First-principles data

Q: What does RPBE//r2SCAN+rVV10 give for the removal of one surface atom as H2O(g) on α-quartz SiO2(10-10) with 7.6 vicinal silanols per nm², after adsorbing 6.1 HF per nm² (1.31 nm² surface cell) (remark: not checked against measurements; an upper bound)?
A: The lowest-energy removal cost among the sites examined, any ligands taken off the surface is 0.36 eV.

Q: What does r2SCAN+rVV10 give for the removal of one surface atom as Co(g) on (111) surface of CoSi$_{2}$, terminated by a Si-Co-Si trilayer and initially bare, after adsorbing 0.9 N per square nanometre (1.10 nm² surface cell) (remark: not checked against measurements; a rebuilt layer, which a real surface needn't reach; an upper bound; r2SCAN+rVV10's magnetism here may be an artefact)?
A: The lowest-energy removal cost among the sites examined, any ligands taken off the surface is 5.32 eV.

Q: What does RPBE//r2SCAN+rVV10 give for the removal of one surface atom as SiH4(g) on 4H-SiC(000-1), with one H on each top C atom, after adsorbing 6.1 H per nm² (0.98 nm² cell) (remark: not checked against measurements; a rebuilt layer, which a real surface needn't reach; an upper bound; on the hexagonally stacked one of this polytype's two terraces)?
A: The lowest-energy removal cost among the sites examined, any ligands taken off the surface is 3.33 eV.

Task: estimate the r2SCAN+rVV10 result for the removal of one surface atom as RhO2(g) on initially bare Rh(111), after adsorbing 16.1 O per nm² (0.75 nm² cell) (remark: not checked against measurements; an upper bound; its electronic state is in doubt; r2SCAN+rVV10's magnetism here may be an artefact).
Answer: lowest-energy removal cost among the sites examined, any ligands taken off the surface 5.00 eV

Task: estimate the RPBE//r2SCAN+rVV10 result for the removal of one surface atom as AlF3(g) on AlN(0001) slab with F at three per four uppermost Al atoms, after 4.0 N per nm² were each swapped for 3 F (1.00 nm² surface cell) (remark: not checked against measurements; a rebuilt layer, which a real surface needn't reach; an upper bound; the polar slab has an unscreened field).
Answer: lowest-energy removal cost among the sites examined, any ligands taken off the surface 1.45 eV

Task: estimate the HSE06//r2SCAN+rVV10 result for the removal of one surface atom as H2O(g) on hydroxylated tetragonal SrTiO$_{3}$(001) (SrO termination, reconstructed) with Sr-Sr bridging OH and lattice OH, after adsorbing 3.3 HCl per nm² (1.21 nm² surface cell) (remark: not checked against measurements; a rebuilt layer, which a real surface needn't reach; an upper bound).
Answer: lowest-energy removal cost among the sites examined, any ligands taken off the surface 0.57 eV

Q: What does RPBE//r2SCAN+rVV10 give for the removal of one surface atom as TiCl4(g) on initially clean anatase TiO$_{2}$(001) after substitution of 5.5 O atoms per nm², each by 2 Cl (1.28 nm² surface cell) (remark: not checked against measurements; a rebuilt layer, which a real surface needn't reach; an upper bound; the starting surface has a lower form)?
A: The lowest-energy removal cost among the sites examined, any ligands taken off the surface is -1.44 eV.

Q: What does RPBE//r2SCAN+rVV10 give for the removal of one surface atom as Cu(g) on Cu(100) slab, initially bare, with S surface coverage of 3.9 atoms per square nanometre (1.01 nm² surface cell) (remark: not checked against measurements; an upper bound)?
A: The lowest-energy removal cost among the sites examined, any ligands taken off the surface is 3.58 eV.